Task: estimate the r2SCAN result for monoclinic N15 Sc4 Zr8 (C2/m).
Answer: theoretical density 5.27 g cm⁻³, energy relative to competing phases 76 meV per atom, E_coh 6.77 eV/atom and D(EF) 0.27 per eV per atom

Task: estimate the r2SCAN result for tetragonal Ge1 O4 Zr1 (I41/a).
Answer: theoretical density 6.02 g cm⁻³, energy relative to competing phases -15 meV per atom and E_coh 6.29 eV/atom

Task: estimate the r2SCAN+rVV10 result for monoclinic ordered In2Te0.5Se2.5 (P2).
Answer: theoretical density 6.06 g cm⁻³ and E_coh 3.26 eV/atom

Task: estimate the r2SCAN result for monoclinic La3 Pd2 (C2/m).
Answer: theoretical density 7.29 g cm⁻³, energy relative to competing phases 19 meV per atom, E_coh 4.67 eV/atom and D(EF) 0.82 per eV per atom

Q: What does r2SCAN give for tetragonal Cu1 In1 Li1 S4 Tl1 (I-4)?
A: The theoretical density is 4.79 g cm⁻³, the energy relative to competing phases is 17 meV per atom and the E_coh is 3.42 eV/atom.

Q: What does r2SCAN give for orthorhombic Mg1 O4 W1 (Pbcn)?
A: The theoretical density is 6.68 g cm⁻³, the energy relative to competing phases is 43 meV per atom and the E_coh is 6.12 eV/atom.
In the lab, Mg1 O4 W1 (P2/c) shows a density of 6.89 g/cm³.

Task: estimate the r2SCAN+rVV10 result for trigonal B1 Hf2 Te2 Tl1 (P-3m1).
Answer: theoretical density 9.77 g cm⁻³, energy relative to competing phases 136 meV per atom, E_coh 5.17 eV/atom and D(EF) 0.45 per eV per atom

Task: estimate the r2SCAN+rVV10 result for hexagonal N2 Te1 Zr2 (P63/mmc).
Answer: theoretical density 6.76 g cm⁻³, energy relative to competing phases -67 meV per atom, E_coh 6.52 eV/atom and D(EF) 0.09 per eV per atom

Task: estimate the r2SCAN result for Th10Pt8Sn5 (P4/mbm).
Answer: theoretical density 12.64 g cm⁻³, energy relative to competing phases 57 meV per atom, E_coh 6.36 eV/atom and D(EF) 0.47 per eV per atom

Task: estimate the r2SCAN result for tetragonal Ag8 Al1 (I4/mmm).
Answer: theoretical density 9.65 g cm⁻³, energy relative to competing phases 24 meV per atom, E_coh 2.96 eV/atom and D(EF) 0.27 per eV per atom

Task: estimate the r2SCAN result for RhCd (Pm-3m).
Answer: theoretical density 10.98 g cm⁻³, E_coh 3.37 eV/atom and D(EF) 0.596 per eV per atom

Q: What does LDA give for hexagonal Cd1 Hf2 N2 Sc1 (P63/mmc)?
A: The theoretical density is 10.52 g cm⁻³, the energy relative to competing phases is 45 meV per atom and the D(EF) is 0.37 per eV per atom.

Q: What does r2SCAN give for BaLaPd2 (P4/mmm)?
A: The theoretical density is 7.53 g cm⁻³, the energy relative to competing phases is 20 meV per atom, the E_coh is 4.24 eV/atom and the D(EF) is 0.57 per eV per atom.

Q: What does PBEsol give for hexagonal Hf3 N4 Rb1 (P63mc)?
A: The theoretical density is 10.45 g cm⁻³, the energy relative to competing phases is 92 meV per atom and the D(EF) is 0.37 per eV per atom.

Q: What does r2SCAN+rVV10 give for K2MgF4 (I4/mmm)?
A: The theoretical density is 2.93 g cm⁻³ and the E_coh is 4.47 eV/atom.
Experimentally, it has a density of 2.88 g/cm³ (pycnometry).

Task: estimate the r2SCAN result for tetragonal K2 Os4 P2 Si2 Th1 (I4/mmm).
Answer: theoretical density 9.14 g cm⁻³, E_coh 5.68 eV/atom and D(EF) 0.401 per eV per atom

Task: estimate the PBEsol result for hexagonal Au2 Cs1 Lu1 Sb2 (P63/mmc).
Answer: theoretical density 9.03 g cm⁻³ and D(EF) 0.23 per eV per atom

Task: estimate the r2SCAN result for orthorhombic ordered Sn0.25Ge0.5Si0.25 (Pna21).
Answer: theoretical density 4.92 g cm⁻³ and E_coh 3.87 eV/atom

Task: estimate the r2SCAN result for orthorhombic Al3 As3 Mg1 Te1 (Pmc21).
Answer: theoretical density 3.76 g cm⁻³, energy relative to competing phases 70 meV per atom and E_coh 3.59 eV/atom

Task: estimate the r2SCAN result for cubic Ba7 Hf4 K1 O24 Ta4 (P-43m).
Answer: theoretical density 8.36 g cm⁻³, energy relative to competing phases 21 meV per atom, E_coh 6.88 eV/atom and D(EF) 0.20 per eV per atom

Q: What does r2SCAN+rVV10 give for Ba2NiScGeO3 (P4/nmm)?
A: The theoretical density is 5.88 g cm⁻³, the energy relative to competing phases is -22 meV per atom, the E_coh is 5.79 eV/atom and the D(EF) is 0.15 per eV per atom.

Q: What does r2SCAN+rVV10 give for ZrSe2 (Fd-3m)?
A: The theoretical density is 5.29 g cm⁻³ and the E_coh is 5.34 eV/atom.
In the lab, ZrSe2 (P-3m1) shows a cohesive energy of 5.09 eV per atom (heats of formation). In the lab, ZrSe2 (hexagonal, P-3m1) shows a density of 5.48 g/cm³.

Q: What does r2SCAN give for hexagonal Au2 Ir1 Na3 Sn3 (P-62m)?
A: The theoretical density is 8.70 g cm⁻³, the energy relative to competing phases is 8 meV per atom, the E_coh is 3.33 eV/atom and the D(EF) is 0.37 per eV per atom.

Task: estimate the r2SCAN result for tetragonal Al2 Fe2 Rh1 (I4/mmm).
Answer: theoretical density 7.00 g cm⁻³, energy relative to competing phases 25 meV per atom, E_coh 4.97 eV/atom and D(EF) 0.52 per eV per atom